First-principles data

VASP (HSE06, coarse mesh) run on −2%-strained InSb finished: coefficient of radiative recombination (B) = 1.13 10⁻¹⁰ cm³/s, log₁₀ C_hhe (direct) = -26.00 cm⁶/s, intervalley separation from Γ to the lowest X or L valley = 0.600 eV
VASP (HSE06, coarse mesh) run on −0.7%-strained AlGaIn2Sb4 finished: coefficient of radiative recombination (B) = 1.48 10⁻¹⁰ cm³/s, log10 of the direct Auger recombination coefficient for electrons = -29.31 cm⁶/s, log₁₀ C_hhe (direct) = -29.42 cm⁶/s, intervalley separation from Γ to the lowest X or L valley = -0.0430 eV
VASP (HSE06, coarse mesh) run on −2%-strained GaIn3Sb4 finished: coefficient of radiative recombination (B) = 1.07 10⁻¹⁰ cm³/s, log₁₀ C_hhe (direct) = -26.19 cm⁶/s, intervalley separation from Γ to the lowest X or L valley = 0.174 eV
VASP (HSE06, coarse mesh) run on +2%-strained GaIn3As3P finished: coefficient of radiative recombination (B) = 0.784 10⁻¹⁰ cm³/s, log10 of the direct Auger recombination coefficient for electrons = -28.72 cm⁶/s, intervalley separation from Γ to the lowest X or L valley = 0.573 eV
VASP (mBJ) run on calculated Ga4As3Sb structure finished: coefficient of radiative recombination (B) = 0.335 10⁻¹⁰ cm³/s, log10 of the direct Auger recombination coefficient for electrons = -29.61 cm⁶/s, intervalley separation from Γ to the lowest X or L valley = 0.316 eV